DFT results

According to r2SCAN, NbVO5 in P-1 has a mean distance from V to its 6 nearest neighbours of 1.905 Å. At the MACE-MPA-0 (machine-learned potential) level, a Se-on-Si substitution in chalcopyrite zinc silicon diphosphide (1 in every 8 substituted) shows a substitution energy of 2.28 eV. According to PBEsol, the Sr-In-Sn compound SrInSn4 in #71 has a formation energy of -0.32 eV/atom. At the MS-B86bl level, a neutral Ti-on-Hf antisite in HfTi3N4 in I4/mmm (32-atom cell) shows a density of states within about 0.4 eV of the Fermi level of 0.419 states/eV per atom. At the r2SCAN+SOC level, a neutral Sc interstitial in Sc-Cu-In compound ScCuIn in #194 (36-atom host supercell, chemical potentials taken from the elemental phases) (remark: doubtful: it includes the strain energy of another functional's geometry) shows a formation energy of 1.33 eV. According to PET-OMat-S (machine-learned potential), a (0 1 0) slab of Zn4HgS3Te2 in #8 (6.1 Å thin film) has a surface energy of 0.24 J/m2. At the PBEsol level, a (0001) slab of Ba3MnN3 (barium manganese nitride) in #176 (10.9 Å thin film) shows a surface energy of 0.50 J/m2. According to PBEsol, a (10-10) slab of Co-Al compound Co5Al in #189 (14.9 Å thin film) has a surface energy of 2.92 J/m2.